First-principles data

Compound; System; Functional; Remark; Smallest bond length d(Si–Si) [Å]; Length of the longest silicon–silicon bond [Å]; Si–O(ads) bond length [Å]
bare Si(111), with adatoms and rest atoms (2×2); "surface Si atom (bonded to 3 Si, and to O of the adsorbate; 1.1 Å below the adsorbate-free surface's top heavy atom) beside reacted MoO2Cl2 (split into ClMoO2 (on Si) and Cl (on Si)), coverage 0.65 per nm²"; r²SCAN+rVV10; "the real surface's full reconstruction is left out; other products may be lower"; 2.37; 2.44; 1.70